First-principles data

Compound & Symmetry & Method & States at the Fermi level per eV per atom of its element (Zr 4d) & States at the Fermi level per eV per atom of its element (Rh 4d) & States at the Fermi level per eV per atom of its element (Au 5d) \\
\hline
Zr$_2$RhAu & P4/mmm & r2SCAN & 0.97 & 0.68 & 0.11 \\